Formula	Space group	System	Method	Lattice constant a [Å]	Lattice constant c [Å]	Mean distance from the doped site to its 3 nearest neighbours [Å]	Change in volume per atom [%]
TiZrHfS6	P3m1	N_S defect (site 1 of 6), substituted fraction x = 1/24	r2SCAN+D3(BJ)	3.563	17.18	2.060	-2.142